- SiO2 (amorphous, dried, strained and exposed Si, free OH: 1.4/nm²), Zr atom (in Cl3Zr; bonded to 3 Cl, and to O of the surface) of reacted ZrCl4 (split into Cl3Zr (on O) and Cl (on Si)), at a coverage of 0.69/nm²: PBEsol ΔSCF on r2SCAN+rVV10 geometries (remark: its lab check passed, but had no case like this; one small patch, and a learned potential made the glass; the surface is metastable, as it has a lower form; its calibration, in a metal, may not carry over; other products may be lower; less sure for a transition metal in a compound) core-level Zr 3d5/2 binding energy (from the vacuum level of the adsorbate-free surface, calibrated to one measured line) 188.10 eV
- amorphous InGaZnO4 of low density (5.24 g/cm³), Ga atom (neighbours O at 1.83, 1.86, 1.87 and 1.93 Å; nearest metal Zn at 2.96 Å; 3.72 Å from the defect) at an O vacancy (charge +2; the missing O was bonded to 1 In and 2 Ga; nearest metals Ga at 1.9 Å, Ga at 2.0 Å, In at 2.6 Å, In at 3.0 Å and Zn at 3.5 Å): HSE06 ΔSCF on r2SCAN geometries (remark: not checked against measurements; a learned potential made the glass; without the cell's charged background, about 0.2 eV higher per unit of positive charge) core-level Ga 2p binding-energy shift (relative to its element's mean in the defect-free film) 0.66 eV